{"formula": "Ga₂SeS", "sg": "P6̄m2", "xc": "HSE06@PBE", "calculated bandgap [eV]": 1.80}
{"formula": "GaAl₂As₃", "sg": "P3m1", "xc": "HSE06@PBE", "calculated bandgap [eV]": 1.90}
{"formula": "Co₂RhNiP₂", "sg": "P6̄2m", "case": "-1% uniaxial strain along [0001]", "xc": "PBE", "calculated bandgap [eV]": 0.00}
{"formula": "rock-salt strontium monoxide", "xc": "GW (G0W0@PBE)", "calculated bandgap [eV]": 4.90, "expt.": "band gap 5.8 eV"}
{"formula": "V₂SnSiH₂", "sg": "Pmm2", "case": "on the lattice of V2SnGeH2", "xc": "LDA", "calculated bandgap [eV]": 0.00}
{"formula": "GaAl5As6", "sg": "P3m1", "xc": "PBE", "calculated bandgap [eV]": 1.17}
{"formula": "Sc₂AlN₃", "sg": "P3̄m1", "case": "-0.8% uniaxial strain along [0001]", "xc": "PBEsol0", "calculated bandgap [eV]": 2.01}
{"formula": "SrBaRu₂O₆", "sg": "Fm3̄m", "case": "-4.5% biaxial strain in the (001) plane", "xc": "AM05", "calculated bandgap [eV]": 0.00}
{"formula": "ZrSb2", "sg": "Fddd", "xc": "r²SCAN", "calculated bandgap [eV]": 0.00}
{"formula": "magnesium metastannate (MgSnO₃)", "sg": "C2/m", "xc": "HSE06@PBE", "calculated bandgap [eV]": 3.42, "expt.": "MgSnO3 (phase not stated): optical gap 3.38 eV (film, direct allowed, spray-deposited from 1:1 Mg:Sn solution, annealed at 500 C, Tauc plot)"}
{"formula": "Ge₂InSbTe₅", "sg": "Cm", "xc": "HSE06", "calculated bandgap [eV]": 0.48}
{"formula": "HfGeZrTiO₈", "sg": "I4̄", "case": "+2.4% biaxial strain in the (001) plane, other dimensions held", "xc": "GLLB-SC", "calculated bandgap [eV]": 5.35}
{"formula": "Ti₂TaMo₃", "sg": "Cmmm", "xc": "PBEsol", "calculated bandgap [eV]": 0.00}
{"formula": "VWSi4", "sg": "C2/m", "case": "+1% uniaxial strain along [010]", "xc": "PBEsol", "calculated bandgap [eV]": 0.00}
{"formula": "NbWS2Se2", "sg": "P-6m2", "case": "+3% uniaxial strain along [11-20], other dimensions held", "xc": "PBE+D3(BJ)", "calculated bandgap [eV]": 0.00}
{"formula": "CdSnO₂", "sg": "P4mm", "case": "at 0.5 GPa", "xc": "r²SCAN+D3(BJ)", "calculated bandgap [eV]": 0.58}
{"formula": "ScBN₂", "sg": "P3m1", "xc": "PBE0", "calculated bandgap [eV]": 3.89}
{"formula": "Ag₃Cu₉Sn₄", "sg": "Pm", "xc": "RPBE", "calculated bandgap [eV]": 0.00}
{"formula": "CoAl7", "sg": "Pmmm", "case": "+1% biaxial strain in the (001) plane", "xc": "LDA", "calculated bandgap [eV]": 0.00}
{"formula": "LaYAl₂O₆", "sg": "P4/mmm", "case": "at 1.5 GPa", "xc": "MS2", "calculated bandgap [eV]": 3.41}
{"formula": "Sn₅Se₂Te₃", "sg": "R3̄m", "case": "+1.2% uniaxial strain along [0001]", "xc": "LDA", "calculated bandgap [eV]": 0.00}
{"formula": "MoSeTe", "sg": "P6̄m2", "case": "-0.75% biaxial strain in the (0001) plane", "xc": "PBE+D3(BJ)", "calculated bandgap [eV]": 0.48}
{"formula": "AgAlAs₂P₂", "sg": "C2", "case": "at 0.5 GPa", "xc": "HSE06@PBE", "calculated bandgap [eV]": 1.64}
{"formula": "SnGe₂O₆", "sg": "C2", "case": "+2% biaxial strain in the (010) plane", "xc": "GW (G0W0@PBE)", "calculated bandgap [eV]": 4.69}
{"formula": "TaNbW5Mo", "sg": "R3m", "xc": "r²SCAN+rVV10", "calculated bandgap [eV]": 0.00}
{"formula": "B1 potassium bromide", "xc": "HSE06@PBE", "calculated bandgap [eV]": 5.41, "expt.": "band gap 7.6 eV"}
{"formula": "Sr₂ZrTiO₆", "sg": "P4mm", "xc": "PBEsol", "calculated bandgap [eV]": 1.94}
{"formula": "Pb₂ZrHfO₆", "sg": "Pmm2", "xc": "PW91", "calculated bandgap [eV]": 2.22}
{"formula": "Al₂InN₃", "sg": "Cmc2₁", "case": "-1.5% biaxial strain in the (001) plane", "xc": "PBE", "calculated bandgap [eV]": 2.27}
{"formula": "In₂GaAlS₆", "sg": "R3", "case": "R3 order with 25% unlike pairs", "xc": "HSE06@PBE", "calculated bandgap [eV]": 1.97}
{"formula": "In6TeS2Se3", "case": "sheet, +1.2% biaxial strain in its plane", "xc": "HSE06@PBE", "calculated bandgap [eV]": 1.92}
{"formula": "Fe₆CoPt", "sg": "P4/mmm", "case": "+1.6% biaxial strain in the (100) plane", "xc": "PW91", "calculated bandgap [eV]": 0.00}